Calculated properties

Within DFT (PBEsol), ZnNi2Se4 [I41/amd] is found to have a N(E) within ~0.4 eV of EF of 0.598 states/eV per atom.

Within DFT (PBEsol), a neutral Al vacancy in RhCuAl2 [Fm-3m] (32-atom cell, from the pure elements) (remark: doubtful) is found to have a defect formation energy of 1.87 eV.

A neutral Ag vacancy defect (Vac_Ag) (5-fold site) in Ag3MnP2O8 [P-1] (42-atom cell) was studied in r2SCAN+rVV10, where its net spin magnetisation per cell equals 11 μB and its highest spin magnetic moment among all atomic sites equals 3.458 μB.

A neutral Ag antisite on the Zn site (Ag_Zn) (site 3 of 3) in Sr2AgZn4Ga3 [P-4m2] (30-atom cell) was studied in GAM, where its N(E) within ~0.4 eV of EF equals 0.438 states/eV per atom.